{"formula": "[TaF4(OH)(H2O)] species in an aqueous medium", "case": "octahedral, singlet", "xc": "B3LYP-D4/C-PCM with no outer waters", "shortest bond length from Ta to F [Å]": 1.922, "longest bond length from Ta to F [Å]": 1.929, "bond length from Ta to hydroxide [Å]": 1.840, "bond length from Ta to water [Å]": 2.228}